Computed values

DFT (PBEsol) run on tetragonal Na₂K₂OSe (No. 99), (100)-plane biaxial strain: +1.6% (remark: without LO-TO splitting) finished: highest zone-center phonon = 246 cm-1
MACE-MPA-0 (machine-learned potential) run on Ca3Sc2O6 (I4/mmm) (remark: without LO-TO splitting) finished: highest zone-center phonon = 710 cm-1
MACE-MPA-0 (machine-learned potential) run on cubic Sc₃LaS₄ (No. 221), (001)-plane biaxial strain: -0.75% (remark: without LO-TO splitting) finished: highest zone-center phonon = 356 cm-1
PET-OMat-S (machine-learned potential) run on trigonal TiSiC₂ (No. 156) (remark: without LO-TO splitting) finished: highest zone-center phonon = 727 cm-1
HSE06 hybrid DFT run on tetragonal AlInTaHf (No. 99) (remark: without LO-TO splitting) finished: highest zone-center phonon = 324 cm-1
r2SCAN meta-GGA run on FePtNi (I4mm) (remark: without LO-TO splitting) finished: highest zone-center phonon = 273 cm-1
r2SCAN meta-GGA run on cubic Cd₃SrO₄ (No. 221) (remark: without LO-TO splitting) finished: highest zone-center phonon = 449 cm-1
r2SCAN meta-GGA run on tetragonal PbTiO3 (P4mm), +2.25% shear strain between [001] and [100] (remark: without LO-TO splitting) finished: highest zone-center phonon = 741 cm-1 [lab value: unstrained PbTiO3 (tetragonal, P4mm): highest zone-centre phonon = 794 cm⁻¹ (single crystal, A1(LO3) mode, Raman)]
HSE06 hybrid DFT run on tetragonal Co₂ZrSr (No. 123) (remark: doubtful; without LO-TO splitting) finished: highest zone-center phonon = 190 cm-1
MACE-MPA-0 (machine-learned potential) run on triclinic Pb₂CdZnP₃As (No. 1) (remark: without LO-TO splitting) finished: highest zone-center phonon = 297 cm-1
PET-MAD-S 1.6 (machine-learned potential) run on cubic WRbCs₂F₆ (No. 225) (remark: without LO-TO splitting) finished: highest zone-center phonon = 522 cm-1
r2SCAN meta-GGA run on trigonal Mg₄Hg₂SeTe₅ (No. 156) (remark: without LO-TO splitting) finished: highest zone-center phonon = 300 cm-1